Task: estimate the RPBE+D3 result for Ga2B4GeP5 [Cm] (close pair) (remark: doubtful).
Answer: pair association energy (negative favors association) -0.444 eV

Task: estimate the DFT-LDA result for TaYC₂ [R-3m].
Answer: bulk modulus B0 236 GPa